First-principles data

Task: estimate the DFT-PBE result for fluorite HfH2 in Fm-3m (remark: doubtful: the average over energy may be far from the value at the Fermi level itself, and can even change the other way).
Answer: DOS near E_F (about ±0.2 eV) 0.414 states/eV per atom

Task: estimate the PW91 result for Pd3PtSi4 in Pm, monoclinic.
Answer: DOS near E_F (about ±0.2 eV) 0.290 states/eV per atom

Q: What does DFT-PBEsol give for CaF2-type platinum dialuminide?
A: The DOS near E_F (about ±0.2 eV) is 0.391 states/eV per atom and the average Fermi velocity is 9.964 10⁵ m/s.

Q: What does DFT-PBEsol give for Sn4C3Ge in P-4m2, tetragonal?
A: The DOS near E_F (about ±0.2 eV) is 0.178 states/eV per atom.

Task: estimate the DFT-PBEsol result for rock-salt HfC in Fm-3m (+2% biaxial strain in the (001) plane, other dimensions held).
Answer: DOS near E_F (about ±0.2 eV) 0.144 states/eV per atom, E(ε) − E(0) 18.38 meV per atom and average in-plane normal stress (+ tensile, − compressive) 11.59 GPa

Task: estimate the TPSS result for NbNF in Pmn21, orthorhombic.
Answer: DOS near E_F (about ±0.2 eV) 0.351 states/eV per atom

Task: estimate the DFT-PBE result for Ru2Cu3 in R-3m (-1% biaxial strain in the (0001) plane).
Answer: DOS near E_F (about ±0.2 eV) 0.764 states/eV per atom

Task: estimate the WC result for Ni2AsBr in P-6m2.
Answer: DOS near E_F (about ±0.2 eV) 0.591 states/eV per atom and average Fermi velocity 3.658 10⁵ m/s

Task: estimate the DFT-r2SCAN result for Mo2NbTaP4 in Amm2, orthorhombic.
Answer: DOS near E_F (about ±0.2 eV) 0.453 states/eV per atom

Task: estimate the DFT (LDA) result for Ni3PtSi4 in Pm, monoclinic ((001) in-plane biaxial strain of +0.5%).
Answer: DOS near E_F (about ±0.2 eV) 0.282 states/eV per atom

Task: estimate the DFT (LDA) result for SnKO3 in P4mm, tetragonal (under +3.6% shear between [100] and [001]).
Answer: DOS near E_F (about ±0.2 eV) 0.988 states/eV per atom

Q: What does DFT-r2SCAN give for Cu2AlTi in P4mm, tetragonal (same cell size and shape as TiCoCu2)?
A: The DOS near E_F (about ±0.2 eV) is 0.505 states/eV per atom and the average Fermi velocity is 3.743 10⁵ m/s.

Q: What does DFT-PBE give for PtLi in P-6m2, hexagonal?
A: The DOS near E_F (about ±0.2 eV) is 0.320 states/eV per atom and the average Fermi velocity is 8.564 10⁵ m/s.

Task: estimate the revTPSS result for Ti4CN in I-4m2 (+2% uniaxial strain along [100]).
Answer: DOS near E_F (about ±0.2 eV) 0.533 states/eV per atom

Q: What does DFT-PBEsol give for L11 CuNi ((0001) in-plane biaxial strain of -1%) (remark: doubtful)?
A: The DOS near E_F (about ±0.2 eV) is 0.812 states/eV per atom.

Task: estimate the WC result for Ni2AgCuSn4 in P2/m.
Answer: DOS near E_F (about ±0.2 eV) 0.409 states/eV per atom